Simulation summary

crystal, symmetry, case, method, remark, surface energy [J/m2]
orthorhombic AlInAsSb (110) surface, "Pmn2_1, No. 31", 15.0 Å thick, SCAN, doubtful: it includes the strain energy of another functional's geometry, 0.54